| formula | space group | system | functional | remark | result |
|---|---|---|---|---|---|
| Si(110), with one H on each top Si atom versus amorphous SiO2 with 4.1 OH per nm² | - | initial uptake of BCl3 with no inhibitor, under 10 Pa of precursor | transition-state theory on optB88-vdW//r2SCAN+rVV10 (no better than guessing on published processes) | r2SCAN+rVV10 missed its lab check on sticking probabilities; first steps on ideal surfaces, not a film's selectivity; one patch of a glass that a learned potential made; the limits are for a further step that takes 1 s or no time; the slab has a lower form; this approach missed its lab check on selectivity | lower limit of log10 of the uptake rate on H-terminated Si(110) over that on SiO2 (400 °C) -15.0; lower limit of log10 of the uptake rate on H-terminated Si(110) over that on SiO2 (500 °C) -13.0; lower limit of log10 of the uptake rate on H-terminated Si(110) over that on SiO2 (600 °C) -11.5; upper limit of log10 of the uptake rate on H-terminated Si(110) over that on SiO2 (400 °C) -8.2; upper limit of log10 of the uptake rate on H-terminated Si(110) over that on SiO2 (500 °C) -7.1; upper limit of log10 of the uptake rate on H-terminated Si(110) over that on SiO2 (600 °C) -6.2 |
| the gas-phase ligand exchange MoI4 + Al(CH3)2Cl → MoClI3 + Al(CH3)2I | - | - | PW6B95-D3(BJ)//ωB97X-D3(BJ) | not checked against measurements | reaction enthalpy ΔH_r (298 K) 24.4 kJ mol⁻¹ |
| bare Ru(0001) | - | ordered monolayer of the thiol C10H5F17S (R-SH → RS* + ½ H2, R = 1H,1H,2H,2H-perfluorodecyl) | rev-vdW-DF2 | this kind of calculation missed its lab check | most stable coverage by energy per molecule (among 2.27, 2.65 and 3.17) 2.65 molecules/nm² |
| CH2CN* dissociation to CHCN* + H* at the (110) surface of tungsten | - | - | optB88-vdW//rev-vdW-DF2 | the same calculation in rev-vdW-DF2 missed its lab check | intrinsic activation energy of the surface step, from the adsorbed reactant 0.89 eV |
| wurtzite Al0.75Sc0.25N with B on 8.33% of the cation sites | - | (0001) film at +3% biaxial strain, one quasi-random Al32Sc12B4N48 cell, lowest unconstrained path found for polarization reversal in 48 formula units | PBEsol | not checked against measurements | energy barrier to polarisation reversal, ΔE_b 30.5 meV per formula unit |
| Si dangling bond (backed by three N) near the interface of SiO2 on Si3N4 (model 2) | - | 2.4 Å into the amorphous Si3N4 from interface 2, Fermi level at the VBM of amorphous Si3N4, against H2 molecules | HISS | one site in one model; not checked against measurements | E_form(q = +1) with respect to the H-passivated site 0.35 eV; E_form(q = 0) with respect to the H-passivated site 1.88 eV; E_form(q = -1) with respect to the H-passivated site 5.05 eV |
| Ti | P63/mmc, No. 194 | point defect Si_Ti | RPBE on r2SCAN geometries | not checked against measurements | dissolution energy of Si, referenced to bulk Si -1.36 eV |
| alpha-BeO | - | (H_i + H_i) complex, lowest formation energy configuration for each q | DD-r2SCAN | the pair may not be bound; not checked against measurements | relaxation volume in charge state +2 with the Fermi level at the valence band maximum 8.6 Å3; relaxation volume ΔV_rel of the +2 charge state, Fermi energy at the conduction band edge 24.8 Å3; linear strain dependence of the formation energy under in-plane biaxial tension on (001), defect charge +2, Fermi level pinned at the valence band edge -59 meV/%; minimum ∂E_form/∂ε over orientations, uniaxial tension along [100] with lateral relaxation, charge state +2, Fermi level at E_v -35 meV/%; max. dE_f/dε over orientations (uniaxial stress ∥ [100], tensile ε > 0, q = +2, E_F = E_VBM) -16 meV/% |
| reaction TiCpCl3(g) + 2 SiH3CH3(g) → TiSi2(s) + 7/5 CpH(g) + 14/5 H2(g) + 3 HCl(g) | - | - | ωB97M-V with measured sublimation enthalpies and rev-vdW-DF2's formation energy of the solid | this method missed its lab check | reaction enthalpy at 298 K 3.79 eV |
| bare Ir(111) | - | C atom (in C2H6Ga; bonded to 3 H and Ga; one of 2 alike) of the adsorbed product of the step GaMe3 → GaMe2* + Me*, coverage 0.98 per nm² | PBEsol ΔSCF on r2SCAN+rVV10 geometries | its lab check passed, but had no case like this; the product may have lower forms | E_B(C 1s) (E_F = 0, calibrated to one experimental line) 282.77 eV |
| Si-doped InGaZnO4 (R3m, 6.25% of Ga sites, 7.7×10²⁰ cm⁻³) | - | host crystal with unmixed Ga and Zn layers at its undoped r2SCAN lattice constants, regularly spaced neutral dopants, without spin-orbit effects | TASK on r2SCAN geometries | not checked against measurements | v_doped/v_undoped (band velocity at the Fermi surface, supercell folding corrected) 1; spectral weight of the unfolded band at the Fermi surface 99 %; silicon admixture in the band at the Fermi energy 0.5 %; wavefunction weight of the undoped band on the replaced atom at k_F 1.1 % |
| gas-phase dissociative ionization e⁻ + APTES → CH3CH2OSi(O)(OCH2CH3)CH2CH2CH2NH2⁺ (rearranged) + C2H5 + 2 e⁻ | - | parent molecule: (3-aminopropyl)triethoxysilane | ωB97M-V//ωB97X-D3(BJ) | not checked against measurements | reaction threshold energy from thermochemistry at 0 K 7.97 eV |
| MoOCl4 adsorbed at the bare (110) facet of NiAl | - | coverage 1.08 per nm², reacted: split into MoOCl3 (on Al and Ni) and Cl (on Al and Ni), 1 Mo-Cl bond opened | vdW-DF2 | the same calculation in r2SCAN+rVV10 missed its lab check; other products may be lower | adsorption energy with surface reaction, referenced to the gas-phase molecule (exothermic negative) -2.38 eV |
| polar orthorhombic (Pca21) Hf0.5Zr0.5O2 with Sm on 6.25% of the cation sites and compensating vacancies on 1.56% of the O sites | - | stress-free, one quasi-random Hf15Zr15Sm2O63 cell, single domain, axis 1 the long one and 3 along the polarization as counted from fluorite | PBEsol | not checked against measurements | piezoelectric modulus d33 -2.6 pm/V; piezoelectric modulus d31 -1.8 pm/V; piezoelectric modulus d32 -2.8 pm/V; piezoelectric modulus d15 -2.8 pm/V; piezoelectric modulus d24 8.6 pm/V; effective piezoelectric coefficient d33,f of a clamped film along c -4.15 pm/V |
| a-SiO2 surface at a coverage of 4.1 OH/nm² | - | band of the bend of OH bonded to Si (the 3rd highest in wavenumber of 4 such; one mode per cell) at the reacting site after the step O-H* + O-MoCl4* → (O)2MoCl3* + HCl (earlier: MoCl5 binds at O-H and loses Cl as HCl), 1.5 nm² supercell | r2SCAN+rVV10 | such values missed their lab check in r2SCAN+rVV10; one small patch, and a learned potential made the glass; the product may have lower forms | vibrational frequency in the harmonic approximation 867 cm⁻¹ |
| Si-terminated MnP-type RhSi(011) with one Si atom replaced by Al at a depth of 2.6 Å | - | lattice constants ordered b < a < c | rev-vdW-DF2 | - | Δz of Al from the topmost clean-surface atoms (positive outward) -2.47 angstrom; off-centre displacement of the aluminum atom 0.10 angstrom; nearest Al–Rh separation 2.44 angstrom; nearest Al–Si separation 2.70 angstrom; q_Bader(Al) 1.91 e; max. host atom displacement 0.19 angstrom |